Calculations on a C atom (in a molecule with no bond to the surface; bonded to H, O and 2 C) of intact adsorbed iPrOH on OH-terminated α-cristobalite SiO2(101) bearing 4.9 single Si–OH groups per square nanometer (adsorbate coverage of 0.61 per nm²) with r2SCAN on r2SCAN+rVV10 geometries yield a net Bader charge of the carbon atom in the ground state of 0.47 e, a Bader atomic charge q(C) in the core-hole final state, hole charge counted of -0.58 e and a number of electrons gained by the adsorbate on core-hole formation from Bader analysis, which overestimates the charge transfer of 0.07.
With r2SCAN+rVV10//rev-vdW-DF2, we obtain for the reaction Rh(CO)4* → Rh(CO)3* + CO* on Rh(111) (remark: this method puts whole depositions too far uphill; a ligand is bound by another atom than usual; the slab's lower magnetic state isn't used) a reaction energy at infinite separation of the adsorbed species of -0.68 eV.
Calculations on interstitial H (charge +1; 0.2 Å into the Si from the interface; nearest its centre are H at 0.0 Å, Si at 1.6 Å and Si at 1.7 Å) in a stack of atomistic model 2 of SiO2 on the (001) surface of silicon with PBEsol on HSE06 geometries (remark: atoms' shifts narrowly missed their lab check; one small model of the interface; includes a wider rearrangement of the stack; atoms move off their sites) yield an initial-state Si 2p BE shift due to the defect for the atom with the higher of 2 distinct values 3.0 Å from its center of 0.70 eV, a defect-induced Si 2p BE shift in the initial-state approximation (one atom, 3.1 Å from the defect center) of 0.51 eV, a defect-induced O 1s BE shift in the initial-state approximation (one atom, 3.4 Å from the defect center) of 0.42 eV, a defect-induced O 1s BE shift in the initial-state approximation (one atom, 3.5 Å from the defect center) of 0.58 eV, a change in Si 2p binding energy on introducing the defect (initial-state model, single atom, lower in value of 2 kinds of site 3.6 Å from the defect centre) of 0.28 eV and a defect-induced ΔE_B(Si 2p) (initial state, averaged over 2 atoms 3.6 Å from the defect center, higher of 2 distinct values there) of 0.56 eV.
Calculations on scandium and fluorine co-doped monoclinic HfO2 (P21/c) with cation-site and anion-site dopant fractions of 12.5% and 6.25% respectively (zero pressure, one Hf28Sc4O60F4 SQS) with r2SCAN+rVV10 (remark: not checked against measurements) yield a smallest of the three pseudocubic lattice parameters of 5.105 Å, an intermediate-length cell edge in the pseudocubic setting of 5.166 Å and a longest edge of the pseudocubic cell of 5.276 Å.
With HSE06 on r2SCAN+rVV10 geometries, we obtain for B-doped wurtzite GaN with B on 4.17% of cation sites ((0001) epitaxial film, biaxial strain of -1%, alloy modelled by one Ga46B2N48 SQS, spatially uniform P reversal passing through hexagonal BN-like layers) a calculated band gap (at the transition state) of 3.58 eV.
With r2SCAN, we obtain for an H atom (neighbours Zn at 1.72 Å (which has 3 O); nearest O at 2.41 and 2.43 Å) with the most spin in its sphere at an O vacancy holding two H (charge +1; as two H on metals; the missing O was bonded to 2 Ga and 1 Zn; nearest metals Ga at 1.7 Å, Zn at 1.8 Å, Ga at 2.9 Å, Zn at 3.5 Å and Zn at 3.5 Å) in a-GaZnO (Ga:Zn = 1:5) (remark: a learned potential made the glass; this form is never the stable one in HSE06) a ¹H isotropic hyperfine coupling constant of 829 MHz, a principal hyperfine parameter A_ii of ¹H (smallest in magnitude) of 828 MHz, a principal hyperfine parameter A_ii of ¹H (second largest in magnitude) of 829 MHz and a largest-magnitude principal value of the ¹H hyperfine tensor of 831 MHz.
Calculations on a Hf atom (bonded to 7 O at 2.02 to 2.79 Å; 4.2 Å into the amorphous HfO2 from the SiO2/HfO2 interface nearest the channel's upper face) in a stack of HfO2/SiO2 on Si(001) (model 2) with HSE06 (remark: one small model of the interface) yield a ground-state IAO charge of Hf of 1.58 e.
With r2SCAN, we obtain for an extra Ta atom in amorphous W2N (relaxed from the largest voids, mean over sites) (remark: not checked against measurements; a learned potential made the glass; the glass settled further at some sites) an insertion energy relative to bulk Ta of -0.54 eV.
Calculations on the band of the umbrella of SiH3 bonded to Si (2 modes per cell) at the reacting site after the step Si2H6(g) → SiH3* + SiH3* (at the two atoms of one dimer (bare Si and bare Si)) on otherwise hydrogen-passivated Si0.5Ge0.5(001)-2×1 surface (2.5 nm² per periodic cell) with rev-vdW-DF2 (remark: not checked against measurements; the product may have lower forms) yield an absolute IR intensity A per cell (E-field perpendicular to the surface) of 190 km/mol.
Calculations on the surface reaction SiH3N(C(CH3)(NCH3))(CH3)(ads) → Me-amd(ads) + SiH3(ads) on δ-Ni2Si(100) (Ni termination, b < a < c) (Me-amd: N,N'-dimethylacetamidinate) with RPBE//rev-vdW-DF2 (remark: not checked against measurements) yield a reaction energy at infinite separation of the adsorbed species of -0.24 eV.
Calculations on a single adatom of Al at a step of type A (square microfacet) on Pt(111) with RPBE (remark: the same calculation in r2SCAN+rVV10 missed its lab check on barriers) yield an activation energy for adatom hopping on the upper terrace of 0.225 eV, a hopping activation energy along the base of the step of 0.756 eV, a downhill hopping barrier across the step, from the upper edge of 0.450 eV, an Ehrlich–Schwoebel barrier for hopping (step-descent saddle energy minus terrace saddle energy) of 0.146 eV, an energy barrier for an adatom at the upper step edge to descend by exchange with a step-edge atom of 0.166 eV and a Schwoebel barrier for exchange at the step edge (descent saddle less terrace saddle) of -0.139 eV.
Calculations on an O atom (of a hydroxyl; neighbours Zn at 2.16 Å (which has 4 O), In at 2.25 Å (5 O), Zn at 2.26 Å (5 O); H at 0.974 Å; 0.97 Å from the defect) at interstitial H (charge +1; as a hydroxyl; nearest metals Zn at 2.2 Å, Zn at 2.3 Å, In at 2.7 Å, In at 2.8 Å and Zn at 2.9 Å) in a-InZnO (In:Zn = 1:3) with r2SCAN with half a core hole (remark: such values missed their lab check; a learned potential made the glass) yield an O K-edge XAS onset shift vs. the same atom in the defect-free structure of 1.91 eV and a centre-of-gravity shift of the O K-edge absorption spectrum with respect to the same atom in the defect-free cell of 1.06 eV.
Calculations on Mo(C6H6)2 adsorbed on Mo(110) precovered with 1.7 C6H6 per nm² (1.75 nm² cell) with RPBE//rev-vdW-DF2 (remark: the same calculation in rev-vdW-DF2 missed its lab check on clean surfaces) yield a ΔE_ads (negative for stable adsorption) of 0.80 eV and a weakening of adsorption relative to the clean surface (positive if weaker) of 0.97 eV.
With r2SCAN, we obtain for a Zn atom (bonded to 5 O; 2.67 Å from the defect) at interstitial H (charge -1; as H on metal; nearest metals In at 1.8 Å, Zn at 2.7 Å, Zn at 2.7 Å, Ga at 2.9 Å and Ga at 3.3 Å) in amorphous InGaZnO4 with a low mass density of 5.24 g cm⁻³ (remark: not checked against measurements; a learned potential made the glass; usually not the lowest form at this charge; without the cell's charged background, about 0.2 eV higher per unit of positive charge; with the core hole its sign may differ) an initial-state chemical shift of the Zn 1s binding energy from its mean in the defect-free film of 0.23 eV and a Zn 1s binding energy shift in the initial-state approximation, relative to the same atom without the defect of -0.15 eV.
With HSE06 + Boltzmann transport with a constant relaxation time, we obtain for CrB4 (space group Immm) (relaxed using the r2SCAN functional, a the shortest axis and c the longest) (remark: the same calculation in r2SCAN missed its lab check on Hall coefficients for a constant mean free path; the lattice has imaginary phonons at 295 K in one or more functionals; so anisotropic that a polycrystal's value can lie far from the mean) an ordinary Hall coefficient R_0 at 295 K in a weak field parallel to a (negative for electron-like carriers) of 14.7 ×10⁻¹⁰ m³/C, a weak-field ordinary Hall coefficient at 295 K with the magnetic field along the b axis of -17.4 ×10⁻¹⁰ m³/C, an ordinary weak-field Hall coefficient at 295 K with the field along the c axis (negative for electron-like carriers) of -58.7 ×10⁻¹⁰ m³/C and an ordinary Hall coefficient R_0 in the weak-field limit at 295 K, averaged over directions (negative for electron-like carriers) of -20.5 ×10⁻¹⁰ m³/C.
Calculations on the decomposition of adsorbed Ni(cyclo[CCHCHCHCH])(CH2CHCH2) to adsorbed Ni(CH2CHCH2) and adsorbed cyclo[CCHCHCHCH] on the Al/Ni termination of NiAl(110) with harmonic transition-state theory on optB88-vdW//rev-vdW-DF2 (remark: the same calculation in rev-vdW-DF2 missed its lab check on barriers) yield a log10(k_f/s⁻¹) at 200 °C of 7.2, a log10(k_f/s⁻¹) at 300 °C of 8.3, a log10(k_f/s⁻¹) at 400 °C of 9.1 and a log10 of the reverse reaction rate per site in s⁻¹ at unit coverages and 300 °C of 9.5.